Crystal, Symmetry, System, Method, Remark, Result
(100) ThCr2Si2-type RbCo₂Se₂ surface, -, d_slab = 7.6 Å, PBEsol, -, E_surf 0.6 J m⁻²
Sr2AgGeSi2, Fmmm, "C substituting for Si, 1 in 8", r2SCAN, -, substitution energy E_sub 2.5 eV
MgCd2SSe2, Cmc21, "(100) surface, 6.3 Å film", r2SCAN, -, electron affinity 3.7 eV
HfTi2C2N, P3m1, -, PBEsol, without LO-TO splitting, top zone-centre optical mode 683 cm-1